- FE Hf0.5Zr0.5O2(111) (Pca2_1) between (111)-oriented rhodium plates with no voltage across them, 6 cation planes thick, ordered alloy, fcc Rh strained to fit the film, abrupt single-domain model, polarization counted from cubic fluorite, with 1/2 O removed and 1/2 F added for each outermost cation at its top interface: TASK on r²SCAN+rVV10 geometries (remark: not checked against measurements; such voltages were far off in lab checks, mostly with the wrong sign) built-in potential at zero displacement field (top minus bottom electron barrier) -0.24 V
- amorphous oxide of Ga and Zn in the atomic ratio 1:5, O atom (bonded to 1 Ga and 2 Zn; 2.67 Å from the defect) at an O vacancy (charge 0; the missing O was bonded to 2 Ga and 1 Zn; nearest metals Ga at 1.3 Å, Ga at 1.5 Å, Zn at 2.6 Å, Zn at 3.1 Å and Zn at 3.1 Å): LAK on r²SCAN geometries (remark: such values missed their lab check; a learned potential made the glass) ¹⁷O NMR quadrupolar coupling parameter C_Q 2.11 MHz
- amorphous oxide of In and Zn in the atomic ratio 5:1, In atom (with a share of the trapped electrons; neighbours O at 2.14, 2.25, 2.26 and 2.27 Å; nearest metal In at 3.03 Å; 3.35 Å from the defect) at interstitial H (charge -1; as a hydroxyl; nearest metals Zn at 2.5 Å, In at 2.6 Å, In at 2.6 Å, In at 2.7 Å and In at 3.1 Å): LAK ΔSCF on r²SCAN geometries (remark: not checked against measurements; a learned potential made the glass; it may ionize in a larger cell; metals trap two of the electrons, and in HSE06 such forms are almost never as stable as charge +1; includes a lasting rearrangement of the glass; without the cell's charged background, about 0.2 eV higher per unit of positive charge) ΔBE(In 3d) relative to the In mean in the defect-free film -0.52 eV
- wurtzite GaN (P63mc), F on N's site next to Sc on Ga's site, net spin 1 μB at charge +1 and 0 μB at charge 0: HISS + one-dimensional multiphonon theory with HSE06 coupling (remark: one charge is never the lowest (negative U); it has rearranged away from the named sites; such values missed their lab check badly, and real capture can be far faster) direct non-radiative multiphonon capture cross-section for holes at 300 K, defect initially in charge state 0 2.4e-23 cm²
- gas-phase ligand-exchange reaction InF3 + Ga(CH3)3 → In(CH3)F2 + Ga(CH3)2F: collision theory for hard spheres 5 Å across (remark: not checked against measurements; no saddle was found, and the real rate may be far lower; one step's saddle wasn't found in DFT; the pair may be trapped as a complex) log10 rate constant (upper bound, cm3 molecule-1 s-1, 100 °C, high-P limit) -9.6, log10 rate constant (upper bound, cm3 molecule-1 s-1, 200 °C, high-P limit) -9.5, log10 rate constant (upper bound, cm3 molecule-1 s-1, 300 °C, high-P limit) -9.5, log10 rate constant (upper bound, cm3 molecule-1 s-1, 400 °C, high-P limit) -9.4
- reduced-density amorphous InGaZnO4 (ρ = 5.24 g cm⁻³), O atom (of those within 4 Å) whose 1s level changes most at an O vacancy (charge +2): r²SCAN with a full core hole (remark: such values missed their lab check; a learned potential made the glass; some sites aren't minima in HSE06; most sites include a lasting rearrangement of the glass) onset energy E_onset of the O K absorption edge at 0.25 Mb (average of 35 site values, 1 eV broadening, calibrated against the measured ZnO peak) 531.64 eV, min E_onset of the O K edge (35 sites, σ_abs = 0.25 Mb, broadening 1 eV, aligned to exp. ZnO peak) 530.27 eV, highest site-resolved O K-edge NEXAFS onset (35 sites, threshold of 0.25 Mb, spectra broadened by 1 eV and calibrated to the experimental peak of ZnO) 532.52 eV, site-to-site variation in the oxygen K-edge onset (1σ, 35 sites) 0.60 eV, photon energy at which the O K-edge cross-section first reaches 0.25 Mb, averaged over the 3 sites bonded to 1 Ga and 2 Zn (1 eV broadening, calibrated to the measured ZnO peak) 531.53 eV, photon energy at which the O K-edge cross-section first reaches 0.25 Mb, averaged over the 3 sites bonded to 2 In and 1 Ga (1 eV broadening, calibrated to the measured ZnO peak) 531.57 eV
- additional beryllium atom in the amorphous Ni50Zr50 matrix, relaxed from the largest voids, mean over sites: r2SCAN (remark: a learned potential made the glass) local magnetic moment of Be in the relaxed position 0 μ_B, first-neighbour distance of the Be atom at its local energy minimum 2.14 Å
- a-Si3N4 with coverages of 4.3 nm⁻² for F and 4.3 nm⁻² for NH, etch step (*N)3SiF + H(g) → (*N)2SiHF + *N• (H• breaking the Si-N back bond, from the Si side), at a site with one Si that starts bonded to F at 1.58, N at 1.73, N at 1.77 and N at 1.80 Å, whose 1.80 Å bond breaks, 1.16 nm² cell: transition-state theory on r²SCAN+rVV10 (remark: this method missed its lab check on barriers; a lower path may exist; its edge-sharing tetrahedra may be unusually reactive; one patch of a glass that a learned potential made; one site of one small amorphous model; semilocal DFT tends to lower or remove radicals' barriers; the surface is metastable, as it has a lower form) log10(r/s⁻¹) for barrier crossing per vacant site from the gas at 1 Torr and 25 °C -1.9, log10(r/s⁻¹) for barrier crossing per vacant site from the gas at 1 Torr and 250 °C 1.0, log10(r/s⁻¹) for barrier crossing per vacant site from the gas at 1 Torr and 600 °C 2.5
- clean ruthenium (0001) surface, ordered monolayer of the thiol C18H38S (R-SH → RS* + ½ H2, R = octadecyl), 4.54 molecules per nm², 2 per cell: r²SCAN+rVV10 on rev-vdW-DF2 geometries (remark: this kind of calculation missed its lab check; such changes were mostly too negative) work function shift ΔΦ on coating -1.94 eV
- diamond cubic silicon (Fd-3m), (Zn_Si + Ni_i) complex, charge 0, spin 1, about C3v symmetry, nucleus: Si with 4 Si at 2.36 Å, 5.99 Å from the atom with the most spin, mean of 6 alike: r²SCAN on HSE06 geometries (remark: the ground state is unsure; the isotropic part lacks core polarization) Si-29 contact hyperfine constant -8.06 MHz, ²⁹Si dipolar hyperfine coupling T (A∥ = a_iso + 2T) -1.62 MHz
- hafnium dioxide, PKA on the O sublattice, monoclinic baddeleyite structure, axes a < b < c, β = 99°, bonded to 4 Hf, 192-atom cell at 0 K, kicked about 3° off [100], 61° from pointing at a bonded neighbour, on a line that passes 1.1 Å from the O atom 2.8 Å ahead, one trajectory after a recoil of 42.8 eV: r²SCAN molecular dynamics ΔE_pot at 27.44 fs (relative to the pristine crystal) 19.48 eV, ΔE_pot at 41.25 fs (relative to the pristine crystal) 20.82 eV, ΔE_pot at 62.71 fs (relative to the pristine crystal) 25.57 eV, ΔE_pot at 93.6 fs (relative to the pristine crystal) 28.70 eV, ΔE_pot at 140.85 fs (relative to the pristine crystal) 24.10 eV, ΔE_pot at 208.33 fs (relative to the pristine crystal) 19.86 eV
- α-quartz silicon dioxide (P3221), (C_O + V_O) complex, net spin 1 μB at charge +1 and 2 μB at charge 0: HISS (remark: the spin is unsure; a lower electronic state was found; such values missed their lab check) emission bandwidth at 0 K for hole capture by a center of charge 0 0.76 eV
- reaction Ni(dmap)2* → Ni(CH3N(CH3)CH2C(CH3)O)(dmap)* + H* on Al/Ni-terminated NiAl(110) precovered with 1.2 dmap per nm², 1.64 nm² cell, dmap: 1-dimethylamino-2-propoxide: harmonic transition-state theory on rev-vdW-DF2 (remark: this method missed its lab check on clean surfaces' barriers; the layer has a lower arrangement that the search missed; the search may have missed a lower arrangement of the layer; may be too fast, as any rise to the separated fragments isn't counted) log10 k_fwd (s⁻¹) at 200 °C 0.5, log10 k_fwd (s⁻¹) at 300 °C 2.8, log10 k_fwd (s⁻¹) at 400 °C 4.5
- monoclinic zirconium oxide (P21/c), (C_O + Mg_Zr) complex, charge 0, spin 1, on the O site with 3 Zr at a mean 2.09 Å, about C1 symmetry, nucleus: Zr with 6 O at 2.11 to 2.20 Å and 1 C at 2.36 Å, 2.36 Å from the atom with the most spin: r²SCAN on HSE06 geometries (remark: the isotropic part lacks core polarization; in a test radical the isotropic part was over 25% off the all-electron value) axial hyperfine parameter b of ⁹¹Zr (defined by A∥ = a + 2b) -5.12 MHz
- interstitial H near the interface of ZrO2/SiO2 on Si(001), 2.1 Å into the amorphous SiO2 from interface 2, the first interface of SiO2 with ZrO2, bonded to 1 O at charge +1, bonded to 1 Zr at charge -1: r2SCAN (remark: one site in one model; the same calculation in HSE06 missed its lab check) (+1/-1) charge transition level above the Si VBM 0.04 eV
- intermediate in the aqueous oxidation of the Si-H bond of Si(SiH3)F2-H (a cluster model of silicon) by peracetic acid with HF, 3 further explicit waters, etchant at 1 mol/L, its parts already together, multistep oxidation; at this point: adduct: ωB97M-V/SMD//B3LYP-D4 Wiberg bond index of the Si–H bond to the leaving group 0.84, charge of the central Si in Knizia's intrinsic atomic orbital scheme 1.31 e, IAO atomic charge on the departing H atom -0.20 e, WBI of the newly formed Si–O bond 0.46
- Ge(GeH3)(OH)F-GeH3 + F⁻ reaction in water (Ge-Ge cleavage, Ge cluster model), 3 further explicit waters, etchant at 1 mol/L, associative path: r²SCAN-D4/SMD//B3LYP-D4 (remark: this method missed its lab check; the change with temperature is unreliable; ωB97M-V's barriers for Ge and SiGe are far above those from measured etch rates) log10 of the reaction rate per bond in 1/s from the Eyring equation at 80 °C with 1 M etchant -6.8
- zinc-blende SiGe (F-43m), Mn on Si's site, an ordered alloy, charge -1, spin 2, about Cs symmetry, nucleus: Si with 4 Ge at 2.36 to 2.41 Å, 3.99 Å from the atom with the most spin, mean of 2 alike: DD-PBE0 on HSE06 geometries (remark: may be spin-contaminated) net spin within the atom's Voronoi cell 0.018 electrons
- thermal ALD of rhodium on the (111) surface of Rh from (methylcyclopentadienyl)(1,3-cyclohexadiene)rhodium, then O2, then CH3OH, doses: 10 Pa for 2 s then 100 Pa for 10 s then 100 Pa for 10 s, with 5 s purges, chd: 1,3-cyclohexadiene: a mean-field microkinetic model on rev-vdW-DF2 (worse than guessing on published processes) (remark: this model missed its lab check; the model has no sink for the precursor's carbon, so any that stays limits growth; self-limited growth) net areal density of Rh atoms added per cycle at 200 °C 1.4 atoms/nm², net areal density of Rh atoms added per cycle at 300 °C 2.5 atoms/nm², net areal density of Rh atoms added per cycle at 400 °C 1.6 atoms/nm²
- amorphous In-Ga-Zn-O (In:Ga:Zn = 2:3:1), O atom (neighbours Ga at 1.94 Å (which has 5 O), In at 2.12 Å (6 O), Ga at 2.14 Å (5 O), In at 2.25 Å (5 O); 3.74 Å from the defect) at an O vacancy holding one H (charge +1; as H on metal; the missing O was bonded to 1 In and 2 Ga; nearest metals Ga at 1.8 Å, In at 2.2 Å, Ga at 2.5 Å, Ga at 3.4 Å and Ga at 3.8 Å): r²SCAN ΔSCF (remark: not checked against measurements; a learned potential made the glass; without the cell's charged background, about 0.2 eV higher per unit of positive charge) ΔBE(O 1s) relative to the O mean in the defect-free film -0.27 eV
- atomic Cl adsorbed on Si-terminated IrSi(011) (axes b < a < c) precovered with 2.5 CH2CHCH2 per nm², 1.57 nm² cell: rev-vdW-DF2 closest Cl(ads)–Si(surf) contact 2.12 Å
- SiO2 on the {0001} faces of 4H-SiC, C atom (bonded to 4 Si at 1.79 to 1.86 Å; 2.5 Å from the defect's centre; 1.6 Å into the 4H-SiC from the interface at the Si face (0001) of 4H-SiC) at a C dangling bond (backed by three Si, a C adatom over a second-layer C) with N in place of the C (charge -1; spin moment 1 μB; 0.3 Å into the amorphous SiO2 from the interface at the Si face (0001) of 4H-SiC) in a stack: PBEsol ΔSCF on HSE06 geometries (remark: atoms' shifts narrowly missed their lab check; one small model of the interface; the mean of any spin-split line; its carriers may lie in a trap of the stack's own; atoms move off their sites) C 1s binding energy shift with respect to the same atom without the defect 0.11 eV
- clean (110) face of AlSb, neutral Sn atom on Al's site, 1.61 nm² cell: HSE06-D3(BJ)//r²SCAN+rVV10 (remark: r2SCAN+rVV10 missed its lab check; its electronic state is in doubt) E_seg(6→surface), negative = favourable -0.97 eV, segregation energy from the sixth atomic layer to the second atomic layer, negative if favourable -0.34 eV, E_seg (layer 6 → layer 3), negative if favorable -0.30 eV, E_seg(6→4), negative = favourable -0.21 eV
- bond-breaking step MoCl4* → MoCl3* + chlorine adatom on molybdenum (321) with a preadsorbed CO density of 7.2 nm⁻², 1.11 nm² cell: optB88-vdW//rev-vdW-DF2 (remark: the same calculation in rev-vdW-DF2 missed its lab check on clean surfaces' barriers; the layer rearranges into a higher form than its reference, and a lower one may exist; only an estimate, as no saddle converged; further bonds break past the saddle) reaction barrier measured from the adsorbed reactant 0.43 eV, Ea,app (from the gas-phase reactant) -3.37 eV, ETS(covered) − ETS(clean), both relative to the gas phase 2.45 eV
- 2H-aluminum nitride, (Be_Al + Hf_Al) complex, charge +1, C1 symmetry, atom: the defect's Be, with 3 N as neighbours: PBEsol at r²SCAN's lattice Einstein wavenumber ν̃_E in the stiffest direction with the remaining atoms held fixed 672 1/cm
- 4H-silicon carbide, (B_Si + Mg_Si) complex, in its lowest form at each charge: r2SCAN (remark: the spin is unsure; not checked against measurements) E(2-/-) - E_VBM 0.87 eV, pressure dependence of the (-1/-2) level above EV, d(ET − EV)/dP 3 meV/GPa, linear pressure coefficient of E_CBM − ε(-1/-2) 0 meV/GPa
- wurtzite ZnO alloyed with Li and Al at 8.33% and 8.33% of the cation sites, respectively, stress-free, one quasi-random Zn40Li4Al4O48 cell, lowest unconstrained path found for polarization reversal in 48 formula units: HSE06 on r²SCAN+rVV10 geometries (remark: not checked against measurements) switching barrier Eb 38.2 meV per formula unit
- gas-phase addition reaction of WO2Cl2 with HCOOH giving WO(HCOO)(OH)Cl2: transition-state theory with Eckart tunneling on PW6B95-D3(BJ)//ωB97X-D3(BJ) (remark: not checked against measurements; part of the path wasn't followed, so the barrier may be higher; overstated, as the saddle lies below the reactants; may be far slower at low pressure) log10 of the high-pressure-limit rate constant (cm³ molecule⁻¹ s⁻¹) at 100 °C -11.6, log10 of the high-pressure-limit rate constant (cm³ molecule⁻¹ s⁻¹) at 200 °C -12.4, log10 of the high-pressure-limit rate constant (cm³ molecule⁻¹ s⁻¹) at 300 °C -12.9, log10 of the high-pressure-limit rate constant (cm³ molecule⁻¹ s⁻¹) at 400 °C -13.2
- dissociation of adsorbed CH2CHC into CHCHC* and H* on Al-terminated ZrAl3(110) (D0₂₃ structure): RPBE//rev-vdW-DF2 (remark: not checked against measurements) reaction energy relative to isolated adsorbed species, without coadsorbate interactions 0.16 eV
- Cu2Al3 (P-3m1), unsupported nanowire of diameter 0.74 nm with its axis along [10-10], made, 21 atoms per repeat, as Al13Cu8, 300 K, current along the wire: PBEsol on rescaled r²SCAN geometries (remark: not checked against measurements; partly reconstructed from the ideal cut) ballistic quantum conductance at ΔEF = -0.2 eV 2.68 G₀, ballistic quantum conductance at ΔEF = -0.1 eV 3.34 G₀, ballistic quantum conductance at ΔEF = +0.1 eV 2.25 G₀, ballistic quantum conductance at ΔEF = +0.2 eV 2.56 G₀
- amorphous In-Ga-Zn-O (In:Ga:Zn = 1:3:6), 7 In atoms, defect-free, quenched sample 6: r²SCAN with semicore states (remark: such values missed their lab check, which had only other elements; a learned potential made the glass) overall mean magnitude of the ¹¹⁵In NMR quadrupolar coupling C_Q 191 MHz, mean absolute ¹¹⁵In quadrupolar coupling constant C_Q over the 4 sites coordinated by 5 O atoms 213 MHz, mean absolute ¹¹⁵In quadrupolar coupling constant C_Q over the 3 sites coordinated by 6 O atoms 161 MHz
- 2H-MoSe2 (P63/mmc) substitutionally doped with silicon to 6.7×10²⁰ cm⁻³ (2.08% of the selenium sites), bulk layered crystal, periodic array of neutral dopants, at the undoped r2SCAN+rVV10 lattice, no spin-orbit coupling: LAK on r²SCAN+rVV10 geometries (remark: not checked against measurements) doping-induced valence band edge shift (aligned at the host cores) -0.053 eV, VBM spectral weight 89 %, Si character at the top of the valence band 1.1 %, change in CBM energy due to doping, with the host atom cores as reference 0.017 eV, remaining spectral weight at the bottom of the conduction band 95 %, Si contribution to the conduction band minimum 0.1 %